When a neutral vacancy on the O sublattice (site 3 of 3) in As2O5 [#43] (28-atom cell, O-rich) is calculated with revPBE (remark: doubtful: it includes the strain energy of another functional's geometry), the defect formation energy is 1.7 eV.
We ran PET-MAD-S 1.6 (machine-learned potential) on a neutral vacancy on the N sublattice (site 1 of 2) in HfTaN2 [#38] (36-atom cell, from the pure elements) and found that its defect formation energy is 2.7 eV.
When a neutral C interstitial in TiNbAlC [#164] (32-atom cell, from the pure elements) is calculated with LAK (remark: doubtful: it includes the strain energy of another functional's geometry), the defect formation energy is 1.8 eV.
We ran PBEsol on neutral Zr on the Ta site (site 1 of 2) in ZrTa2Nb3N6 [#8] (36-atom cell, from the pure elements) and found that its defect formation energy is -1.1 eV.